crystal; case; theory; remark; result
near-interface V_P at the Al2O3/InP(001) interface, In-terminated; distance into InP from interface 1 of 2.0 Å, interface 1 being the upper (001) face of InP with cation termination, against Al2O3, neighbours 4 In; HISS; "one site in one model; includes a wider rearrangement of the stack; a charge may be bound only by the small cell; the same calculation in HSE06 missed its lab check"; thermodynamic charge-state transition energy (+1/0) from the valence band top of InP 1.42 eV
a P vacancy near the interface of HfO2 on In-terminated InP(001); 8.0 Å into the InP from interface 1, the upper cation-terminated (001) face of InP against HfO2, at a site bonded to 4 In; r2SCAN meta-GGA; "one site in one model; one charge is only metastable; not converged with the cell's size; the same calculation in HSE06 missed its lab check"; "thermodynamic charge-state transition energy (+3/+1) from the valence band top of InP -0.07 eV; thermodynamic charge-state transition energy (+2/+1) from the valence band top of InP -0.27 eV"